An O atom (bonded to C and Hf, and to Hf of the surface; one of 2 alike) of intact adsorbed Hf(OiPr)4 on hydroxylated monoclinic HfO2(-111) surface (2.3 terminal OH/nm², 2.3 bridging OH/nm²) (coverage = 0.57/nm2) was studied in PBEsol ΔSCF on r²SCAN+rVV10 geometries (remark: its lab check passed, but had no case like this), where its BE(O 1s) relative to E_vac of the surface prior to adsorption (single-line experimental calibration) equals 536.35 eV and its ΔEB(O 1s) relative to the substrate line equals 1.00 eV.
Within r²SCAN ΔSCF on r²SCAN+rVV10 geometries, a surface O atom (bonded to H, and to Si of the adsorbate; accepting an H bond from O; 0.4 Å above the adsorbate-free surface's top heavy atom) beside reacted Si2H6 (split into H3OSi (with OH from the slab, on Ge) and H4Si (with no bond to the surface)) on Ge(100)-(2×1) with every dimer capped by one OH and one H, the OH groups aligned on one side of the row (coverage = 0.78/nm2) (remark: its lab check passed, but had no case like this; other products may be lower) is found to have a BE(O 1s) relative to E_vac of the surface prior to adsorption (single-line experimental calibration) of 537.36 eV.
Within r²SCAN ΔSCF on r²SCAN+rVV10 geometries, a surface O atom (bonded to Si, and to Si of the adsorbate; 0.7 Å above the adsorbate-free surface's top heavy atom) beside the adsorbed product of the step SiMe3(NMe2) → SiMe3* + NMe2* on bare α-quartz SiO2(0001), closed by siloxane bridges (coverage = 0.70/nm2) (remark: its lab check passed, but had no case like this; the product may have lower forms) is found to have a BE(O 1s) relative to E_vac of the surface prior to adsorption (single-line experimental calibration) of 537.42 eV, a ΔEB(O 1s) relative to the substrate line of -0.89 eV, an O 1s core-level shift excluding final-state screening, relative to the same line of the substrate of -0.81 eV and an O 1s XPS shift due to final-state effects, measured from the substrate's own peak of -0.08 eV.
A surface O atom (bonded to 4 Ga; 1.6 Å below the adsorbate-free surface's top heavy atom) beside reacted AsH3 (split into AsH2 (on Ga) and H (on O)) on pristine (010) facet of β-phase Ga2O3 (coverage = 0.73/nm2) was studied in HSE06 ΔSCF on r²SCAN+rVV10 geometries (remark: its lab check passed, but had no case like this; the surface is metastable, as it has a lower form; other products may be lower), where its BE(O 1s) relative to E_vac of the surface prior to adsorption (single-line experimental calibration) equals 536.78 eV and its ΔEB(O 1s) relative to the substrate line equals 0.48 eV.
A surface O atom (bonded to 2 H and 2 La; donating 2 H bonds to O; 0.2 Å above the adsorbate-free surface's top heavy atom) beside reacted SiH2I2 (split into H2ISi (on O) and I (on La)) on hydroxylated (0001) surface of hexagonal La2O3 with 10.0 OH groups per nm² (coverage = 0.83/nm2) was studied in HSE06 ΔSCF on r²SCAN+rVV10 geometries (remark: its lab check passed, but had no case like this; one of several forms of this termination; the surface is metastable, as it has a lower form; other products may be lower; a little less sure, as it converged slowly), where its BE(O 1s) relative to E_vac of the surface prior to adsorption (single-line experimental calibration) equals 536.15 eV.
Within LAK ΔSCF on r²SCAN geometries, an O atom (bonded to 3 Al at 1.80 to 1.82 Å; 5.2 Å from the defect's centre; 3.8 Å into the amorphous Al2O3 from the electrode's outer plane) at an O vacancy (2.0 Å into the amorphous Al2O3 from the electrode's outer plane) in a stack of TaN(001)/a-Al2O3/TaN(001) MIM structure with 4.8 added oxygen atoms per nm² (remark: atoms' shifts narrowly missed their lab check; one small model of the interface; the stack has a lower, rebuilt form; includes a wider rearrangement of the stack; the oxide's binding energies are probably too high) is found to have an O 1s CEBE (zero at EF, scale calibrated to one measured line) of 532.54 eV.
Within r²SCAN ΔSCF on r²SCAN+rVV10 geometries, an O atom (in C2H4O; bonded to C, and to Ti of the surface) of reacted MeCHO (turned into C2H5O2 (with OH from the slab, on Ti)) on hydroxylated (001) face of anatase-phase TiO2 bearing 4.7 terminal OH groups per square nanometer (coverage = 0.78/nm2) (remark: the real surface's full reconstruction is left out; other products may be lower) is found to have a BE(O 1s) relative to E_vac of the surface prior to adsorption (single-line experimental calibration) of 536.51 eV, a ΔEB(O 1s) relative to the substrate line of 0.86 eV, an O 1s core-level shift excluding final-state screening, relative to the same line of the substrate of 0.02 eV and an O 1s XPS shift due to final-state effects, measured from the substrate's own peak of 0.84 eV.
Within PBEsol ΔSCF on r²SCAN+rVV10 geometries, an O atom (bonded to C, and to Zn of the surface; O-C 1.30 Å, O-surface Zn 2.07 Å) of intact adsorbed Mo(CO)6 on hydroxylated (0001) surface of wurtzite ZnO with 5.6 bridging OH groups per nm² (coverage = 0.92/nm2) (remark: its lab check passed, but had no case like this; the slab has an unscreened polarization field; the slab's own field lowers the top's lines by roughly 0.2 eV against the substrate's; a bond of the surface opens) is found to have a BE(O 1s) relative to E_vac of the surface prior to adsorption (single-line experimental calibration) of 534.14 eV and a ΔEB(O 1s) relative to the substrate line of 0.61 eV.